When Ge4 Nb1 Si4 V1 W2 in Pmma (2 + 2 superlattice) is calculated with PBE, the mean separation ⟨d⟩ between niobium and its 10 closest neighbors is 2.704 Å.